Calculated properties

Compound	System	Functional	Remark	Rotationally averaged electronic polarisability in the static limit [Å3]
gaseous Si5H12	name: neopentasilane	ωB97M-V without VV10//ωB97X-D3(BJ)	not checked against measurements	23.0
gaseous PtF2	name: platinum difluoride	ωB97M-V without VV10//ωB97X-D3(BJ)	not checked against measurements	5.11